{"formula": "MgSc2Au", "sg": "P4/mmm, no. 123", "xc": "DFT-HSE06", "elastic constant C13 [GPa]": 49.04, "elastic constant C33 [GPa]": 90.61, "elastic constant C44 [GPa]": 57.78, "Poisson's ratio (Hill average)": 0.234, "longitudinal speed of sound in a polycrystal [km/s]": 4.670, "transverse speed of sound in a polycrystal [km/s]": 2.752}
{"formula": "Al2S2Te", "sg": "I4_1md, no. 109", "xc": "DFT-r2SCAN", "elastic constant C13 [GPa]": 16.52, "elastic constant C33 [GPa]": 57.34, "elastic constant C44 [GPa]": 24.93, "Poisson's ratio (Hill average)": 0.205, "longitudinal speed of sound in a polycrystal [km/s]": 4.435, "transverse speed of sound in a polycrystal [km/s]": 2.701}